Simulation summary

Formula	Space group	Method	Result
Cu3PSe2S2	Pmn21	the study of doping limits (r²SCAN, against HSE06's band edges)	p-type doping limit above the valence-band top -0.99 eV; n-type doping limit below the conduction-band bottom 1.00 eV
6H-SiC	-	the study of doping limits (r²SCAN, against HSE06's band edges)	p-type doping limit above the valence-band top -0.69 eV; n-type doping limit below the conduction-band bottom -1.63 eV
ZnCuAgSiS4	I-4	the study of doping limits (r²SCAN, against HSE06's band edges)	p-type doping limit above the valence-band top 0.42 eV; n-type doping limit below the conduction-band bottom 1.32 eV; lower doping limit 0.42 eV
Ga2ZnGeP4	I-42m	the study of doping limits (r²SCAN, against HSE06's band edges)	p-type doping limit above the valence-band top 0.25 eV; n-type doping limit below the conduction-band bottom 0.67 eV; lower doping limit 0.25 eV
In4HgTe7	C2	the study of doping limits (r²SCAN+rVV10, against HSE06's band edges)	p-type doping limit above the valence-band top 0.46 eV; n-type doping limit below the conduction-band bottom 0.18 eV
CuLu2CsTeSe3	Cmcm	the study of doping limits (r²SCAN+rVV10, against HSE06's band edges)	p-type doping limit above the valence-band top -0.22 eV; n-type doping limit below the conduction-band bottom 0.84 eV
Sc2Te3	R-3c	the study of doping limits (r²SCAN+rVV10, against HSE06's band edges)	p-type doping limit above the valence-band top -0.13 eV; n-type doping limit below the conduction-band bottom 0.10 eV
Sn4ZrGaInO13	C2/m	the study of doping limits (r²SCAN, against HSE06's band edges)	p-type doping limit above the valence-band top 2.46 eV; n-type doping limit below the conduction-band bottom -0.42 eV
LiP3H2	Cc	the study of doping limits (r²SCAN, against HSE06's band edges)	p-type doping limit above the valence-band top 0.72 eV; n-type doping limit below the conduction-band bottom 0.60 eV; lower doping limit 0.60 eV
Ga2Li3N3	P63mc	the study of doping limits (r²SCAN, against HSE06's band edges)	p-type doping limit above the valence-band top 0.97 eV; n-type doping limit below the conduction-band bottom 0.56 eV; lower doping limit 0.56 eV
In2BiSbS6	Pmn21	the study of doping limits (r²SCAN+rVV10, against HSE06's band edges)	p-type doping limit above the valence-band top 0.85 eV; n-type doping limit below the conduction-band bottom 0.18 eV; higher doping limit 0.85 eV
Ge2Si11	Pnma	the study of doping limits (r²SCAN, against HSE06's band edges)	p-type doping limit above the valence-band top -0.98 eV; n-type doping limit below the conduction-band bottom -0.67 eV